r²SCAN+rVV10 predicts that CsMgCl3 in P63/mmc has an in-plane (ab) hole effective mass of 2.2 m0 and a m_h* (∥ c) of 2.6 m0.
r2SCAN meta-GGA predicts that MgB4O7 in Cmcm has a hole eff. mass (b direction) of 1.1 m0, a m_h* (∥ c) of 2.4 m0 and a hole eff. mass (a direction) of 2.9 m0.
r2SCAN meta-GGA gives BiBa2O4 in C2 a m_h* (∥ c) of 0.56 m0 and a hole eff. mass (b direction) of 0.57 m0.
r²SCAN+rVV10 predicts that LiCuIn2Te4 in I-4 has an in-plane (ab) hole effective mass of 0.62 m0 and a m_h* (∥ c) of 0.70 m0.
r2SCAN meta-GGA predicts that Sn2CrLa6S14 in P1 has a m_h* at 6° from [101] of 24 m0.
r2SCAN meta-GGA gives Na2PSeS2 in C2/m a hole eff. mass (b direction) of 0.78 m0, a m_h* (5° from a) of 3.0 m0 and an effective hole mass along a direction tilted 5° from the normal to the a–b plane of 12 m0.
r2SCAN meta-GGA predicts that RbPO3 in Cmcm has a hole eff. mass (a direction) of 2.5 m0, a hole eff. mass (b direction) of 5.0 m0 and a m_h* (∥ c) of 14 m0.
r²SCAN+rVV10 gives ZrNp3Rb3S8 in R-3m an in-plane (ab) hole effective mass of 0.75 m0 and a m_h* (∥ c) of 22 m0.
r²SCAN+rVV10 gives Tl2LiSbSe4 in I-4 an in-plane (ab) hole effective mass of 0.69 m0 and a m_h* (∥ c) of 1.1 m0.
r2SCAN meta-GGA predicts that AlVO4 in C2/m has an effective hole mass along a direction tilted 23° from the normal to the a–b plane of 2.3 m0, a hole eff. mass (b direction) of 4.6 m0 and a m_h* (23° from a) of 6.8 m0.
r²SCAN+rVV10 gives CsTlSiTe2S in C2/m a hole eff. mass (b direction) of 0.41 m0, a m_h* (7° from a) of 6.0 m0 and an effective hole mass along a direction tilted 7° from the normal to the a–b plane of 11 m0.
r2SCAN meta-GGA gives La3As2O7Br in P42/mnm an in-plane (ab) hole effective mass of 1.0 m0 and a m_h* (∥ c) of 3.8 m0.
r2SCAN meta-GGA gives ScZnF5 in C2/c an effective hole mass m_h along the reciprocal axis a* of 1.4 m0, a hole eff. mass (b direction) of 4.0 m0 and a m_h* (∥ c) of 9.0 m0.
r²SCAN+U gives CoNa2P2O7 in P42/mnm an in-plane (ab) hole effective mass of 6.7 m0.
r²SCAN+rVV10 gives Bi2CaBa2 in Cmc21 a m_h* (∥ c) of 0.65 m0, a hole eff. mass (a direction) of 0.86 m0 and a hole eff. mass (b direction) of 2.6 m0.
r²SCAN+rVV10 predicts that GaAg2AsSe4 in I-4 has an in-plane (ab) hole effective mass of 0.66 m0 and a m_h* (∥ c) of 1.1 m0.
r²SCAN+rVV10 gives AgKCl4 in C2/c a hole eff. mass (b direction) of 1.9 m0, a hole band mass in a direction inclined at 4° to [001] of 3.5 m0 and a hole mass 4° off the bc-plane normal of 14 m0.
r²SCAN+rVV10 predicts that C12H15N3S2 in Cc has a m_h* at 9° from [10−1] of 13 m0.
r²SCAN+rVV10 gives LiSO3Cl in C2/m a m_h* at 15° from [10−1] of 2.8 m0, a hole eff. mass (b direction) of 4.0 m0 and a m_h* at 7° from [101] of 24 m0.
r²SCAN+U predicts that CoBaCsF6 in Imma has a m_h* (∥ c) of 14 m0, a hole eff. mass (b direction) of 17 m0 and a hole eff. mass (a direction) of 30 m0.
r²SCAN+rVV10 gives YTmH2Br4 in P-6m2 an in-plane (ab) hole effective mass of 1.8 m0 and a m_h* (∥ c) of 0.99 m0.
r2SCAN meta-GGA predicts that Hf2ON2 in P1 has a m_h* (17° from b*) of 1.3 m0, an effective hole mass along a direction tilted 8° from the normal to the a–b plane of 1.4 m0 and a m_h* (5° from a) of 2.2 m0.
r2SCAN meta-GGA predicts that LiCm5S8 in I-4 has an in-plane (ab) hole effective mass of 0.41 m0 and a m_h* (∥ c) of 2.4 m0.
r²SCAN+rVV10 predicts that C4H12N2O8SeU in C2/m has a hole eff. mass (b direction) of 5.9 m0 and a m_h* (∥ c) of 8.8 m0.
r²SCAN+rVV10 predicts that NBrCl in P-1 has a m_h* at 24° from [10−1] of 0.89 m0, a m_h* at 7° from [101] of 2.2 m0 and a m_h* (3° from b*) of 11 m0.
r²SCAN+rVV10 predicts that La2TeS2 in P-3m1 has an in-plane (ab) hole effective mass of 0.84 m0 and a m_h* (∥ c) of 0.58 m0.
r²SCAN+rVV10 predicts that CsCoZrSe3 in P21/m has a hole eff. mass (b direction) of 1.6 m0, a hole mass 16° off the bc-plane normal of 8.6 m0 and a hole band mass in a direction inclined at 16° to [001] of 20 m0.
r2SCAN meta-GGA gives CrRaTeO6 in C2 a hole eff. mass (b direction) of 5.0 m0, a m_h* at 5° from [10−1] of 5.6 m0 and a m_h* at 12° from [101] of 14 m0.
r2SCAN meta-GGA predicts that TlHP2O6 in P-1 has a hole effective mass at 6° from the b axis of 1.7 m0, a m_h* (6° from a) of 2.8 m0 and an effective hole mass along a direction tilted 4° from the normal to the a–b plane of 19 m0.
r²SCAN+U predicts that CaCo2(P2O7)2 in P1 has a m_h* at 17° from [110] of 7.4 m0, a m_h* at 21° from [1−10] of 19 m0 and an effective hole mass along a direction tilted 18° from the normal to the a–b plane of 31 m0.
r2SCAN meta-GGA predicts that PbMgS2 in R-3m has an in-plane (ab) hole effective mass of 0.54 m0 and a m_h* (∥ c) of 0.23 m0.
r²SCAN+U gives Sr2MnNbO6 in C2/c a hole effective mass along [101] of 0.94 m0, a hole eff. mass (b direction) of 1.2 m0 and a m_h* at 2° from [10−1] of 1.5 m0.